DFT results

1. VNi4P16(001) surface [C2/c, monoclinic], terminated by a half layer of V, with P beneath: r2SCAN work function φ 4.45 eV
2. LaRuSi2(001) surface [P21/m, monoclinic], Si-terminated, with La beneath: r2SCAN work function φ 4.24 eV